DFT results

crystal, space group, functional, result
K₄NaAuP₂, P6₃/mmc, r2SCAN+rVV10, principal EFG component V_zz at the Au site -60.9 ×10²¹ V/m²; η_Q(Au) 0.00
Nb₄AuC₂S, P6̄m2, r²SCAN, principal EFG component V_zz at the Au site -32.8 ×10²¹ V/m²; η_Q(Au) 0.00; magnitude of the Au quadrupole coupling constant 433 MHz; Au NQR frequency ν_NQR (highest line) 217 MHz; principal EFG component V_zz at the C site 0.23 ×10²¹ V/m²